Computed values

* Cs2BeTiO4 (F-43m, No. 216): r2SCAN net magnetic moment μ 0.00 μB/atom
* AgScCl4 (P2/c, No. 13): r²SCAN+D4 net magnetic moment μ 0.00 μB/atom
* CaSnAs (P4/nmm, No. 129): PBEsol net magnetic moment μ 0.00 μB/atom
* K3TlO2 (Imm2, No. 44): r2SCAN net magnetic moment μ 0.00 μB/atom
* LiSrN (P42/mmc, No. 131): rev-vdW-DF2 net magnetic moment μ 0.00 μB/atom
* NiGeS (P21/c, No. 14): r2SCAN net magnetic moment μ 0.00 μB/atom
* Au4SnSb3 (Imm2, No. 44): r2SCAN net magnetic moment μ 0.00 μB/atom
* ZnAl2P4 (Pna21, No. 33): r2SCAN net magnetic moment μ 0.00 μB/atom
* FrAcHf2O6 (Pmn21, No. 31): r2SCAN net magnetic moment μ 0.00 μB/atom
* alamosite (PbSiO3): r2SCAN net magnetic moment μ 0.00 μB/atom
* Th3IrBe2Al3 (P-62m, No. 189): r2SCAN net magnetic moment μ 0.00 μB/atom
* Pd2AsI2 (R3m, No. 160): r²SCAN+rVV10 net magnetic moment μ 0.00 μB/atom
* CaRhAlSi2 (P4/nmm, No. 129): PBE net magnetic moment μ 0.00 μB/atom
* CdZnSi2O6 (P21/c, No. 14): r2SCAN net magnetic moment μ 0.00 μB/atom
* HfCu2Si2 (I4/mmm, No. 139): PBEsol net magnetic moment μ 0.00 μB/atom
* Na4Ti3OsO12 (Pc): r2SCAN net magnetic moment μ 0.00 μB/atom